First-principles data

At the DFT (PBEsol) level, monoclinic Al1 N3 Sc2 (space group C2/m) shows a shear modulus (Hill average) of 157.5 GPa and a Young's modulus (Hill average) of 382.2 GPa.
At the DFT (r2SCAN) level, SnHf2SiO8 (space group Pmmm) shows a bulk modulus of 240 GPa.
According to DFT (r2SCAN), a monoclinic lithium metazirconate(010) slab (thickness t = 4.5 Å) (remark: doubtful: it includes the strain energy of another functional's geometry) has a surface energy of 2.87 J/m2.
According to r2SCAN+D4, a β-silver(I) telluride(010) slab (thickness t = 8.8 Å) (remark: doubtful: it includes the strain energy of another functional's geometry) has a surface energy of 0.44 J/m2.
According to DFT (PBEsol), B27 titanium monosilicide has a density of states within about 0.4 eV of the Fermi level of 0.412 states/eV per atom.
According to DFT (PBE), a tetragonal La1 O8 Ta1 Ti2(100) slab (space group I-4m2) (thickness t = 7.1 Å) has an electron affinity of 3.69 eV.
At the DFT (LDA) level, a hexagonal zirconium mononitride(10-10) slab (space group P6_3/mmc) (thickness t = 8.2 Å) shows a surface energy of 2.56 J/m2.
According to vdW-DF2, a 2D form of ordered W0.5Mo0.5S2 (in-plane strain εxx = εyy = +2%) has a calculated widest gap near the Fermi level of 1.235 eV and a calculated gap between filled and empty levels of 1.235 eV.
According to PET-OMat-S (machine-learned potential), tetragonal Li1 Ni1 P1 (space group P4/nmm) has a formation energy of -0.63 eV/atom.
At the optB88-vdW level, a trigonal Al1 In2 N1 Sb2(11-20) slab (space group P3m1) (thickness t = 4.1 Å) shows an ionization potential of 5.14 eV.
At the DFT (PBE) level, CdHgIr2O6 (space group Amm2) (remark: doubtful: the cell and its end members may not have kept one structure) shows an energy of mixing from CdIrO3 and HgIrO3 in the Cmcm structure of 8.825 meV/atom.
At the DFT (PBE) level, a neutral P-on-Ga antisite in cubic ordered Al0.75Ga0.25P (space group P-43m) (supercell size: 32 atoms, reference: pure elements) shows a formation energy of 2.53 eV.